4H-SiC (P6_3mc, No. 186), Mn_Si, 4H polytype, charge 0, spin 3/2, on the hexagonal site of Si, about C3v symmetry, nucleus: Mn with 4 C at 1.96 to 2.00 Å, part of the defect and with the most spin by HSE (remark: transition-metal guests' couplings missed their lab check; may be spin-contaminated; the orbital term is left out, and may be large) => isotropic ⁵⁵Mn HFC a_iso -69.6 MHz, A_aniso(⁵⁵Mn) (A∥ = A_iso + 2A_aniso) 30.8 MHz
InGaZnO4 (P2/m, No. 10), Mn_Ga, Ga and Zn ordered in rows, charge 0, spin 2, about Cs symmetry, nucleus: Mn with 5 O at 1.90 to 1.97 Å, part of the defect and with the most spin by HSE (remark: transition-metal guests' couplings missed their lab check; the orbital term is left out, and may be large) => isotropic ⁵⁵Mn HFC a_iso -132 MHz, A_aniso(⁵⁵Mn) (A∥ = A_iso + 2A_aniso) -33.2 MHz
monoclinic HfO2 (P2_1/c, No. 14), Mn_Hf, charge 0, spin 3/2, about C1 symmetry, nucleus: Mn with 6 O at 1.84 to 2.16 Å, part of the defect and with the most spin by DD-PBE0 on HSE06 geometries (remark: transition-metal guests' couplings missed their lab check; the orbital term is left out, and may be large) => isotropic ⁵⁵Mn HFC a_iso -126 MHz, A_aniso(⁵⁵Mn) (A∥ = A_iso + 2A_aniso) 5.07 MHz